formula & symmetry & case & method & remark & result & observed \\
\hline
CTiO$_4$ & Pmn2$_1$ & - & revPBE & doubtful: it includes the strain energy of another functional's geometry & formation energy -1.35 eV per atom & - \\
Hg$_2$MgS$_2$Se & P3m1 & - & HSE06@PBE & - & computed smallest direct gap 0.967 eV & - \\
MoWS$_4$ & P-6m2 & +1% uniaxial deformation along [11-20] & PBE+D3(BJ) & - & mean transverse strain -0.176 % & - \\
GaCuPCl & I2$_1$2$_1$2$_1$ & ε$_{biax}$ = -0.5% in the (001) plane & GGA-PBE & - & lattice constant a 5.621 Å; lattice constant b 5.760 Å; lattice constant c 10.76 Å; density 3.806 g/cm³; mean distance to the nearest neighbour 2.317 Å; shortest distance from P to its first shell of neighbours 2.213 Å & - \\
GaCo$_4$AuS$_8$ & F-43m & pressurized to 8 GPa & GGA-PBE & - & computed smallest direct gap 0.688 eV & - \\
Zn4InScO7 & P63/mmc & - & DFT-LDA & - & computed smallest direct gap 1.082 eV & - \\
elemental iron & Fm-3m & - & GGA-PBEsol & doubtful & bulk modulus 298 GPa & Fe (cubic): bulk modulus = 166.93 GPa (298 K) \\
GeSi$_3$C$_4$ & P3m1 & -1.5% uniaxial deformation along [0001] & GGA-PBEsol & - & mean transverse strain 0.161 % & - \\